* rhombohedral Ga4Al2N3As2P (R3): DFT (r2SCAN) density of states within about 0.4 eV of the Fermi level 0.084 states/eV per atom, energy of mixing from Ga4Al2N3P3 and Ga4Al2N3As3 in the R3 structure 1.692 meV/atom
* tetragonal Nb2PtNi (P4/mmm), Al_Ni center, on 1 of 8 sublattice sites: DFT (PBEsol) density of states within about 0.4 eV of the Fermi level 0.706 states/eV per atom
* tetragonal La2Ni3AuAs4 (P-4m2): AM05 density of states within about 0.4 eV of the Fermi level 0.462 states/eV per atom
* monoclinic Sr2CaNbO6 (P2_1/c), Sr_Ca^× center, 40-atom supercell: hybrid DFT (HSE06) density of states within about 0.4 eV of the Fermi level 0.565 states/eV per atom
* hexagonal ZrCr3Mo3P4 (P-6m2): AM05 density of states within about 0.4 eV of the Fermi level 0.957 states/eV per atom, largest spin moment on one atom 0.000 μB
* Yb3InC (Pm-3m), N substituting for C, 1 in 7: DFT (r2SCAN) density of states within about 0.4 eV of the Fermi level 5.501 states/eV per atom
* hexagonal NiCu (P6_3/mmc): r2SCAN+rVV10 density of states within about 0.4 eV of the Fermi level 1.071 states/eV per atom
* tetragonal Hf2Pt9Ga (P4/mmm), V_Pt^× center (site 3 of 4), 24-atom supercell: rMS-RPBEl density of states within about 0.4 eV of the Fermi level 0.394 states/eV per atom
* orthorhombic Ti3Ni (Imm2): DFT (PBEsol) density of states within about 0.4 eV of the Fermi level 1.182 states/eV per atom
* cubic CaAgZn4 (F-43m): DFT-LDA density of states within about 0.4 eV of the Fermi level 0.404 states/eV per atom
* NbRu2Zn (Immm): r2SCAN-L density of states within about 0.4 eV of the Fermi level 0.809 states/eV per atom
* tetragonal Mg5AuZn2 (I4/mcm): r2SCAN+SOC density of states within about 0.4 eV of the Fermi level 0.282 states/eV per atom
* trigonal Ba6RhSb2 (P31m), C_i^× center, 27-atom supercell: vdW-DF-C09 density of states within about 0.4 eV of the Fermi level 0.669 states/eV per atom
* tetragonal ScPdGa5 (P4/mmm), V_Pd^× center, 28-atom supercell: r2SCAN+rVV10 density of states within about 0.4 eV of the Fermi level 0.314 states/eV per atom
* tetragonal Ba2V5O9 (P4/mmm): DFT (PBEsol) density of states within about 0.4 eV of the Fermi level 0.390 states/eV per atom
* As8Se3 (R-3m), S substituting for Se (6-fold site), 1 in 12: DFT-LDA density of states within about 0.4 eV of the Fermi level 0.120 states/eV per atom
* tetragonal YAu4Sn (P4/mmm): hybrid DFT (HSE06) density of states within about 0.4 eV of the Fermi level 0.302 states/eV per atom
* tetragonal Nb2PtSi2 (P4/mbm), V_Si^× center, 30-atom supercell: optB86b-vdW density of states within about 0.4 eV of the Fermi level 0.575 states/eV per atom
* tetragonal LaIn2Sn (P4/mmm), Ba_La center, on 1 of 8 sublattice sites: vdW-DF3-opt1 density of states within about 0.4 eV of the Fermi level 0.537 states/eV per atom
* Cr23C6 (Fm-3m), W substituting for Cr (12-fold site), 1 in 23: hybrid DFT (HSE06) density of states within about 0.4 eV of the Fermi level 0.512 states/eV per atom
* tetragonal Ba4Sc3O10 (I4/mmm): hybrid DFT (HSE06) density of states within about 0.4 eV of the Fermi level 0.681 states/eV per atom
* MgZrCo2 (Fm-3m), neutral Co-on-Zr antisite, 32-atom cell: DFT (r2SCAN) density of states within about 0.4 eV of the Fermi level 0.771 states/eV per atom, spin polarisation near the Fermi level -26.04 %, net spin moment of the cell 6.985 μB, largest spin moment on one atom 2.092 μB
* monoclinic ZrNbSe2Te2 (C2/m): BEEF-vdW density of states within about 0.4 eV of the Fermi level 0.436 states/eV per atom
* orthorhombic La2Ni3IrGe4 (Cmm2), As_Ge center (next to 2 Ir and 2 Ni), on 1 of 12 sublattice sites: hybrid DFT (HSE06) density of states within about 0.4 eV of the Fermi level 0.440 states/eV per atom
* C15 Laves phase TaV2, Bi_Ta center, dopant: Bi, 25%: MS1 density of states within about 0.4 eV of the Fermi level 1.030 states/eV per atom
* 2H-niobium disulphide, F_S center, on 1 of 16 sublattice sites: optB88-vdW (remark: doubtful: the cells may differ in a second way, such as a distortion that only some of them made, so their differences needn't come from the stated change) density of states within about 0.4 eV of the Fermi level 0.621 states/eV per atom
* G-phase Ti6Ni7Al16: BEEF-vdW density of states within about 0.4 eV of the Fermi level 0.442 states/eV per atom
* tetragonal SrFe2P4 (I4/mmm), As_P center, on 1 of 16 sublattice sites: DFT (r2SCAN) density of states within about 0.4 eV of the Fermi level 0.528 states/eV per atom
* triclinic Sn5TeSe5 (P-1), S_Se center (site 1 of 3), on 1 of 15 sublattice sites: DFT-LDA density of states within about 0.4 eV of the Fermi level 0.418 states/eV per atom
* monoclinic Mg4LaZn8 (C2/m): r2SCAN+SOC density of states within about 0.4 eV of the Fermi level 0.274 states/eV per atom
* Ge3Bi2S6 (Cm), As substituting for S (site 3 of 6), 1 in 18: DFT-LDA density of states within about 0.4 eV of the Fermi level 0.178 states/eV per atom
* hexagonal Zr3Nb2MoN6 (P-6m2), V_Mo^× center, 48-atom supercell: HISS density of states within about 0.4 eV of the Fermi level 0.323 states/eV per atom